First-principles data

PBEsol run on Ru2RhNiAl4 (space group R-3m) finished: ΔEf = -0.79 eV per atom
PET-MAD-S 1.6 (machine-learned potential) run on Hg2Ga2Se3Te (space group P3m1) (remark: doubtful: it includes the strain energy of another functional's geometry) finished: ΔEf = -0.17 eV per atom
PET-MAD-S 1.6 (machine-learned potential) run on HfNb2N3 (space group P-3m1) finished: ΔEf = -1.42 eV per atom
revTPSS run on HfVO4 (space group Pmc2_1) (remark: doubtful: it includes the strain energy of another functional's geometry) finished: ΔEf = -2.74 eV per atom
MACE-MPA-0 (machine-learned potential) run on Ag2CdSiSe4 (space group Aem2) finished: ΔEf = -0.37 eV per atom
PBEsol run on GaAlAsSb (space group Pm) finished: ΔEf = -0.21 eV per atom
PBEsol run on CoCu (space group Pm-3m) finished: ΔEf = 0.27 eV per atom
PBEsol run on Ga2AlP2As (space group P3m1) finished: ΔEf = -0.41 eV per atom
PET-OMat-S (machine-learned potential) run on ordered Cd0.5Zn0.5Te (space group R-3m) finished: ΔEf = -0.23 eV per atom
PBE run on Li2TaAsO6 (space group P4/m) finished: ΔEf = -1.96 eV per atom
rSCAN run on CdHgBr4, sheet (remark: doubtful: it includes the strain energy of another functional's geometry) finished: ΔEf = -0.93 eV per atom
AM05 run on pyrite-type palladium disulfide (space group Pa-3) (remark: doubtful: it includes the strain energy of another functional's geometry) finished: ΔEf = -0.19 eV per atom; vs experimental value: PdS2 (Pbca): formation enthalpy -19.4 kcal/mol, or -0.28 eV/atom (298 K)
optB86b-vdW run on InGaNSb (space group P3m1) (remark: doubtful: it includes the strain energy of another functional's geometry) finished: ΔEf = 0.02 eV per atom
RPBE run on Ta5NbC6 (space group Pmmm) (remark: doubtful: it includes the strain energy of another functional's geometry) finished: ΔEf = -0.60 eV per atom
LDA run on ordered InP0.75Sb0.25 (space group Amm2) finished: ΔEf = -0.13 eV per atom
vdW-DF-cx run on Bi2Te (space group P-3m1) finished: ΔEf = -0.10 eV per atom
LDA run on Pt2ZnSe3 (space group P-3m1) finished: ΔEf = -0.39 eV per atom
SevenNet-0 (machine-learned potential) run on TiZr2O6 (space group I4/mmm) finished: ΔEf = -3.13 eV per atom
PBEsol run on Sr2Pd2In (space group C2/c) finished: ΔEf = -0.65 eV per atom
PET-OMat-S (machine-learned potential) run on Ir3Cu4Al5 (space group Cmm2) finished: ΔEf = -0.15 eV per atom
PBE run on Sc4N3F3 (space group C2) (remark: doubtful: it includes the strain energy of another functional's geometry) finished: ΔEf = -2.45 eV per atom
LDA run on BaH2 (barium hydride) (space group Fm-3m) (remark: doubtful: it includes the strain energy of another functional's geometry) finished: ΔEf = -0.58 eV per atom; vs experimental value: BaH2 (distorted PbCl2 type, Pnma): formation enthalpy -40.9 kcal/mol, or -0.591 eV/atom
rVV10 run on ordered WSe1.5Te0.5 (space group Cm) finished: ΔEf = -0.32 eV per atom
LDA run on BaSrHf2O6 (space group P4/mmm) finished: ΔEf = -3.78 eV per atom
LDA run on GaAsP2Se6 (space group R3) finished: ΔEf = -0.07 eV per atom
SCAN run on SbO2 (space group Fm-3m) (remark: doubtful: it includes the strain energy of another functional's geometry) finished: ΔEf = -1.05 eV per atom; vs experimental value: Sb2O4 (cervantite, Pna21): formation enthalpy -907.5 kJ/mol (298.15 K)
PET-OMAD-S (machine-learned potential) run on HfZr2N3 (space group C2/m), C2/m atomic arrangement with 44% mixed pairs finished: ΔEf = -1.97 eV per atom
PBEsol run on NaScHf2O6 (space group I-42m) finished: ΔEf = -3.22 eV per atom
PBEsol run on TaSi (space group Cmmm) finished: ΔEf = -0.30 eV per atom
PET-OMat-S (machine-learned potential) run on ordered PdGe0.25Si0.75 (space group Pm) finished: ΔEf = -0.50 eV per atom
SevenNet-l3i5 (machine-learned potential) run on Mo7Ru (space group Im-3m) finished: ΔEf = 0.02 eV per atom
PBE run on Nb8AsP7 (space group C2) finished: ΔEf = -1.00 eV per atom